Computed values

formula & symmetry & system & method & result \\
\hline
rhombohedral ordered Sr₀.₅Ca₀.₅O & R3̄m, rhombohedral & uniaxially strained by -2.4% along [0001] & DFT-r2SCAN & computed bandgap energy 3.84 eV \\
orthorhombic Cd₂MnO₄ & Fmmm, orthorhombic & - & DFT-PBE & max. atomic spin moment m_s 2.608 μ_B \\